Computed values

When the reaction BHCl2* → BHCl* + Cl* on Mo(111) is calculated with optB88-vdW//rev-vdW-DF2 (remark: the same calculation in rev-vdW-DF2 missed its lab check; a reactant or product has no intact minimum; further bonds break past the saddle), the ETS − EIS, with the adsorbed reactant as initial state is 0.09 eV and the saddle-point energy with respect to the gaseous reactant is -2.41 eV.
When the reaction Ir(acac)* → Ir* + acac* on Ir(211) (acac: acetylacetonate) is calculated with RPBE//rev-vdW-DF2 (remark: the saddle is mainly another motion than the bond's breaking), the ETS − EIS, with the adsorbed reactant as initial state is 0.55 eV.
When the reaction Al(Me-amd)(CH3)2* → Al(CH3)2* + Me-amd* on Ru(0001) (Me-amd: N,N'-dimethylacetamidinate) is calculated with RPBE//rev-vdW-DF2 (remark: a bond is so stretched that an adsorbate may be little more than its pieces), the ETS − EIS, with the adsorbed reactant as initial state is 0.13 eV.
We ran optB88-vdW//rev-vdW-DF2 on breakdown of CCCCC already adsorbed on rhodium (211) into CCC* and C2* (remark: the same calculation in rev-vdW-DF2 missed its lab check) and found that its ETS − EIS, with the adsorbed reactant as initial state is 0.84 eV.
We ran optB88-vdW//rev-vdW-DF2 on the reaction Ta((CH3)3CN)(N(CH3)2)2* → Ta((CH3)3CN)(N(CH3)2)* + N(CH3)2* on Al-terminated Al3Ta(110) (remark: the same calculation in rev-vdW-DF2 missed its lab check) and found that its ETS − EIS, with the adsorbed reactant as initial state is 0.63 eV.
We ran r2SCAN+rVV10//rev-vdW-DF2 on the reaction ZrCl3* → ZrCl2* + Cl* on Si-terminated ZrSi2(021) (axes c < a < b) (remark: the same calculation in rev-vdW-DF2 missed its lab check) and found that its ETS − EIS, with the adsorbed reactant as initial state is 1.02 eV.
When the reaction Co(CO)3(NO)* → Co(CO)3* + NO* on Si-terminated CoSi2(111) precovered with 3.6 CO per nm² (1.12 nm² cell) is calculated with rev-vdW-DF2 (remark: this method missed its lab check on clean surfaces' barriers; the path may rise further; only an estimate, as no saddle converged), the ETS − EIS, with the adsorbed reactant as initial state is 0.87 eV and the saddle-point energy with respect to the gaseous reactant is 0.43 eV.
We ran rev-vdW-DF2 on the reaction Mo(N(CH3)2)4* → Mo(CH3NCH2)(N(CH3)2)3* + H* on Si-terminated tetragonal MoSi2(112) (remark: this method missed its lab check) and found that its ETS − EIS, with the adsorbed reactant as initial state is 1.23 eV and its saddle-point energy with respect to the gaseous reactant is -0.47 eV.
When bond scission in SiI2* yielding SiI* + I* on Si-terminated TiSi(210) (axes chosen so that b < c < a) is calculated with rev-vdW-DF2 (remark: this method missed its lab check; a bond is so stretched that an adsorbate may be little more than its pieces), the ETS − EIS, with the adsorbed reactant as initial state is 0.14 eV.
When the reaction NiO(dmap)* → Ni(dmap)* + O* on Ni(111) (dmap: 1-dimethylamino-2-propoxide) is calculated with RPBE//rev-vdW-DF2, the ETS − EIS, with the adsorbed reactant as initial state is 0.22 eV.
We ran RPBE//rev-vdW-DF2 on the reaction Cu(dmap)* → Cu(CH3N(CH3)CH2C(CH3)O)* + H* on Cu(111) (dmap: 1-dimethylamino-2-propoxide) (remark: the barrier may be too low, as DFT didn't follow the whole path) and found that its ETS − EIS, with the adsorbed reactant as initial state is 1.12 eV.
When Cl transfer from adsorbed SiClF3 to the Si/Ti-terminated C54-TiSi2(131) surface (unit cell with a < b < c) to give SiF3* and Cl* is calculated with rev-vdW-DF2 (remark: this method missed its lab check), the ETS − EIS, with the adsorbed reactant as initial state is 0.13 eV and the saddle-point energy with respect to the gaseous reactant is -0.47 eV.
We ran RPBE//rev-vdW-DF2 on cleavage of hydrogen from surface-bound CH3CH2CH2C, with CH3CH2CHC and H both staying adsorbed, on Al3Ti(110) terminated by aluminum and found that its ETS − EIS, with the adsorbed reactant as initial state is 0.75 eV.
When the reaction Al(C2H5)Cl* → Al(C2H5)* + Cl* on Al/Co-terminated CoAl(110) is calculated with r2SCAN+rVV10//rev-vdW-DF2 (remark: the same calculation in rev-vdW-DF2 missed its lab check; the slab's lower magnetic state isn't used), the ETS − EIS, with the adsorbed reactant as initial state is 0.13 eV.
We ran r2SCAN+rVV10//rev-vdW-DF2 on the surface reaction SiHF3* → SiHF2* + F* on the Si-terminated MnP-type RhSi(011) surface (axes b < a < c) (remark: the same calculation in rev-vdW-DF2 missed its lab check; only an estimate, as no saddle converged; the top lies below the separated reactants or products) and found that its ETS − EIS, with the adsorbed reactant as initial state is -0.10 eV and its saddle-point energy with respect to the gaseous reactant is -0.40 eV.
When the reaction CN* → C* + N* on Al-terminated γ-TiAl(110) is calculated with rev-vdW-DF2 (remark: this method missed its lab check), the ETS − EIS, with the adsorbed reactant as initial state is 0.84 eV.
When *CH3NCHC → *CH2NCHC + *H on the Co/Si-terminated CoSi(100) facet is calculated with r2SCAN+rVV10//rev-vdW-DF2 (remark: the same calculation in rev-vdW-DF2 missed its lab check; the slab's lower magnetic state isn't used), the ETS − EIS, with the adsorbed reactant as initial state is 1.40 eV.
We ran rev-vdW-DF2 on *CH3N(CH)CH2CN(CH3)CH3 → *CH3N(CH)CH2CN(CH2)CH3 + *H over Co(0001) (remark: this method missed its lab check) and found that its ETS − EIS, with the adsorbed reactant as initial state is 0.85 eV.